Crystal & Symmetry & Case & Functional & Remark & Surface energy [J/m2] \\
\hline
Mn2Ge & I4/mmm & (001) surface, 12.3 Å film & LDA & doubtful: it includes the strain energy of another functional's geometry & 1.12 \\